| crystal | symmetry | case | method | remark | result | lab value |
|---|---|---|---|---|---|---|
| AlSiO3 | P-31m | negative charge carriers (e⁻) | HSE06+SOC | - | Seebeck coefficient at 600 K (doping 1e+18 per cm³) -838 μV/K; Seebeck coefficient at 600 K (doping 1e+19 per cm³) -640 μV/K; Seebeck coefficient at 600 K (doping 1e+20 per cm³) -442 μV/K; Seebeck coefficient at 600 K (doping 1e+21 per cm³) -247 μV/K | - |
| zinc silicate | Pbca | - | r2SCAN | - | energy above hull 45 meV/atom; cohesive energy 4.93 eV/atom; density 4.59 g/cm³ | Zn2SiO4 (willemite, R-3): density = 4 g/cm³ (specific gravity of mineral) |
| tetragonal Ba2YCu3O6 | P4/mmm | - | PBEsol+U | - | static permittivity 17.7 | static permittivity = 20 (approximate value) |
| zinc-blende ZnS | F-43m | - | r2SCAN | - | mean phonon frequency (Zn) 151 cm-1; mean phonon frequency (S) 278 cm-1 | - |
| Cd(H2PO3)2·H2O | P-1 | - | r2SCAN and r2SCAN+rVV10 | - | electronic permittivity 2.59; ionic permittivity 3.42; refractive index 1.61; birefringence 0.070; reflectance below the gap 0.055; electronic polarisability 13.4 Å³ per formula unit | - |
| holmium oxychloride | P4/nmm | - | r2SCAN | - | rms displacement at 298 K (Ho, c) 0.088 Å; rms displacement at 298 K (Ho, perpendicular to c) 0.070 Å; rms displacement at 298 K (O, c) 0.100 Å; rms displacement at 298 K (O, perpendicular to c) 0.069 Å; rms displacement at 298 K (Cl, c) 0.103 Å; rms displacement at 298 K (Cl, perpendicular to c) 0.115 Å | - |
| iridium(III) sulfide | R-3c | - | r2SCAN | - | rms displacement along one axis at 298 K (Ir) 0.052 Å; rms displacement along one axis at 298 K (S) 0.059 Å | - |
| GaNiO3 | P-1 | - | r2SCAN+U | - | volume 9.4 Å³ per atom | - |
| vacancy-ordered double perovskite rubidium hexabromopalladate | - | hole transport | r2SCAN+SOC | The undoped crystal's own electrons and holes change the coefficient by 10 μV/K or more up to 10¹⁹ per cm³ at 600 K and up to 10²⁰ at 900 K, and the second set's often at heavier doping and lower temperature too. Those values, of which some even have their sign reversed, hang on the gap, and on giving electrons and holes the same relaxation time. r2SCAN usually makes a gap too narrow. HSE06 gives these bands a gap of 1.22 eV | Seebeck coefficient at 900 K (doping 1e+18 per cm³) -168 μV/K; Seebeck coefficient at 900 K (doping 1e+19 per cm³) -30 μV/K; Seebeck coefficient at 900 K (doping 1e+20 per cm³) 345 μV/K; Seebeck coefficient at 900 K (doping 1e+21 per cm³) 188 μV/K | - |
| NbZr3C2N2 | R-3m | - | r2SCAN | - | plasma energy 6.2 eV; root mean square Fermi speed 0.77 ×10⁶ m/s; coupling weighted logarithmic mean phonon energy 31 meV; coupling weighted root mean square phonon energy 41 meV; lambda times mean square phonon energy 1200 meV²; phonon energy below which half of lambda lies 26 meV | - |
| Sc3Ba4O10 | I4/mmm | - | r2SCAN | has imaginary modes; without LO-TO splitting | top optical phonon 514 cm⁻¹ | - |
| MoNa3O3N | Pmn21 | negative charge carriers (e⁻) | r2SCAN+SOC | - | highest power factor over relaxation time (300 K) 15 ×10¹⁰ W/(m K² s); highest power factor over relaxation time (600 K) 20 ×10¹⁰ W/(m K² s); highest power factor over relaxation time (900 K) 19 ×10¹⁰ W/(m K² s) | - |
| InTi2N MAX phase | - | - | r2SCAN | - | superconducting gap 0.15 meV; gap spread 120 %; London penetration depth 70 nm; coherence length 330 nm; Sommerfeld coefficient with phonon enhancement 7.3 mJ/(K² mol of formula units); states of both spins at Fermi level 0.54 per eV per atom | - |
| W2BaTeO9 | P21 | - | r2SCAN | - | largest Pockels coefficient 5.83 pm/V; largest n3r 46.4 pm/V; largest n3r over the permittivity along the field 2.21 pm/V | - |
| ordered Rb1.5K0.5S | P-4m2 | at 300 kelvin | r2SCAN+rVV10 | - | lattice thermal conductivity within one 100 nm grain (a) 1.4 W/(m K); lattice thermal conductivity within one 100 nm grain (b) 1.4 W/(m K); lattice thermal conductivity within one 100 nm grain (c) 1.3 W/(m K) | - |
| ordered Sn0.5Ge0.5O2 | I41md | hole transport | HSE06+SOC | - | highest power factor over relaxation time (300 K) 4.9 ×10¹⁰ W/(m K² s); highest power factor over relaxation time (600 K) 14 ×10¹⁰ W/(m K² s); highest power factor over relaxation time (900 K) 24 ×10¹⁰ W/(m K² s) | - |
| PdTa2Se6 | C2/m | negative charge carriers (e⁻) | r2SCAN+SOC | The undoped crystal's own electrons and holes change the coefficient by 10 μV/K or more up to 10²¹ per cm³ at 300 K, up to 10²¹ at 600 K and up to 10²¹ at 900 K, and the second set's often at heavier doping and lower temperature too. Those values hang on the overlap, and on giving electrons and holes the same relaxation time. r2SCAN can close a real gap. HSE06 gives these bands no gap | Seebeck coefficient at 900 K (doping 1e+18 per cm³) -14 μV/K; Seebeck coefficient at 900 K (doping 1e+19 per cm³) -15 μV/K; Seebeck coefficient at 900 K (doping 1e+20 per cm³) -17 μV/K; Seebeck coefficient at 900 K (doping 1e+21 per cm³) -25 μV/K | - |
| CsCrC2O6 | R-3 | - | r2SCAN+U | - | vibrational free energy (50 K) 103 meV/atom; vibrational free energy (100 K) 101 meV/atom; vibrational free energy (200 K) 92 meV/atom; vibrational free energy (298 K) 76 meV/atom; vibrational free energy (600 K) -1 meV/atom; vibrational free energy (1000 K) -152 meV/atom | - |
| ZrMgN2 | Pnma | - | r2SCAN | - | rms displacement along one axis at 298 K (Mg) 0.073 Å; rms displacement along one axis at 298 K (Zr) 0.059 Å; rms displacement along one axis at 298 K (N) 0.070 Å | - |
| CuGaGeS4 | I-4 | - | r2SCAN | - | rms displacement along one axis at 0 K (Cu) 0.052 Å; rms displacement along one axis at 0 K (Ga) 0.044 Å; rms displacement along one axis at 0 K (Ge) 0.040 Å; rms displacement along one axis at 0 K (S) 0.051 Å | - |
| Rh3BiO6 | Cmmm | - | r2SCAN | - | mean phonon frequency (Bi) 101 cm-1; mean phonon frequency (Rh) 240 cm-1; mean phonon frequency (O) 478 cm-1 | - |
| FeF3 | Fd-3m | - | r2SCAN+U | - | nearest neighbours (Fe–F) 1.94 Å | - |
| rhombohedral molybdenum disulfide | - | negative charge carriers (e⁻) | r2SCAN+SOC | The undoped crystal's own electrons and holes change the coefficient by 10 μV/K or more up to 10¹⁸ per cm³ at 900 K, and the second set's often at heavier doping and lower temperature too. Those values hang on the gap, and on giving electrons and holes the same relaxation time. r2SCAN usually makes a gap too narrow. HSE06 gives these bands a gap of 1.41 eV | Seebeck coefficient at 600 K (doping 1e+18 per cm³) -731 μV/K; Seebeck coefficient at 600 K (doping 1e+19 per cm³) -533 μV/K; Seebeck coefficient at 600 K (doping 1e+20 per cm³) -336 μV/K; Seebeck coefficient at 600 K (doping 1e+21 per cm³) -151 μV/K | - |
| Zr5YO12 | P1 | - | r2SCAN | - | rms displacement along one axis at 298 K (Y) 0.067 Å; rms displacement along one axis at 298 K (Zr) 0.062 Å; rms displacement along one axis at 298 K (O) 0.080 Å | - |